Formula & Symmetry & System & Method & Remark & Result \\
\hline
hcp thallium metal & - & r2SCAN-relaxed structure & r²SCAN & - & a-axis ρ₀λ figure of merit in the constant-mean-free-path approximation 13.2 ×10⁻¹⁶ Ω m²; product of bulk resistivity and electron mean free path for current along c, with constant mean free path 8.85 ×10⁻¹⁶ Ω m²; constant-mean-free-path ρλ (harmonic mean over the three principal axes) 11.3 ×10⁻¹⁶ Ω m² \\
Zr2Be17 & R-3m & r2SCAN structure & LAK & - & a-axis ρ₀λ figure of merit in the constant-mean-free-path approximation 18.6 ×10⁻¹⁶ Ω m²; product of bulk resistivity and electron mean free path for current along c, with constant mean free path 17.9 ×10⁻¹⁶ Ω m²; constant-mean-free-path ρλ (harmonic mean over the three principal axes) 18.3 ×10⁻¹⁶ Ω m² \\
BNbRu & Pmma, No. 51 & r²SCAN geometry, b < c < a setting & LAK & - & a-axis ρ₀λ figure of merit in the constant-mean-free-path approximation 23.3 ×10⁻¹⁶ Ω m²; ρλ along the b axis at constant λ 7.92 ×10⁻¹⁶ Ω m²; product of bulk resistivity and electron mean free path for current along c, with constant mean free path 34.8 ×10⁻¹⁶ Ω m²; constant-mean-free-path ρλ (harmonic mean over the three principal axes) 15.2 ×10⁻¹⁶ Ω m² \\
LuNiSn₄ & Cmmm, No. 65 & r²SCAN geometry, a < c < b setting & r2SCAN with spin–orbit coupling & - & a-axis ρ₀λ figure of merit in the constant-mean-free-path approximation 14.3 ×10⁻¹⁶ Ω m²; ρλ along the b axis at constant λ 57.4 ×10⁻¹⁶ Ω m²; product of bulk resistivity and electron mean free path for current along c, with constant mean free path 18.5 ×10⁻¹⁶ Ω m²; constant-mean-free-path ρλ (harmonic mean over the three principal axes) 21.2 ×10⁻¹⁶ Ω m² \\
V-phase AlSc₂Si₂ & - & r2SCAN-relaxed structure & HSE06 & - & a-axis ρ₀λ figure of merit in the constant-mean-free-path approximation 24.6 ×10⁻¹⁶ Ω m²; product of bulk resistivity and electron mean free path for current along c, with constant mean free path 20.0 ×10⁻¹⁶ Ω m²; constant-mean-free-path ρλ (harmonic mean over the three principal axes) 22.9 ×10⁻¹⁶ Ω m² \\
Ga₂PdY & Cmcm, No. 63 & r²SCAN geometry, a < c < b setting & r²SCAN & - & a-axis ρ₀λ figure of merit in the constant-mean-free-path approximation 14.0 ×10⁻¹⁶ Ω m²; ρλ along the b axis at constant λ 17.6 ×10⁻¹⁶ Ω m²; product of bulk resistivity and electron mean free path for current along c, with constant mean free path 16.4 ×10⁻¹⁶ Ω m²; constant-mean-free-path ρλ (harmonic mean over the three principal axes) 15.8 ×10⁻¹⁶ Ω m² \\
CrB-type AlZr & Cmcm, No. 63 & - & HSE06 & not checked against measurements & a-axis ρ₀λ figure of merit in the constant-mean-free-path approximation 7.31 ×10⁻¹⁶ Ω m²; ρλ along the b axis at constant λ 23.3 ×10⁻¹⁶ Ω m²; product of bulk resistivity and electron mean free path for current along c, with constant mean free path 21.5 ×10⁻¹⁶ Ω m²; direction-averaged ρ₀λ product (constant mean free path approximation) 13.3 ×10⁻¹⁶ Ω m² \\
CsCl-type LaIn & Pm-3m & r2SCAN structure & r²SCAN & the lattice has imaginary phonons at 295 K in one or more functionals & product of bulk resistivity and electron mean free path, ρ₀λ, for constant mean free path 32.3 ×10⁻¹⁶ Ω m² \\